Calculated properties

Sb₄S₂SeTe₃ (space group Cm, no. 8), two-dimensional (2D) nanosheet, 1L nanosheet
functional: r²SCAN+D3(BJ)
m_h* (harmonic average over directions): 0.727 m0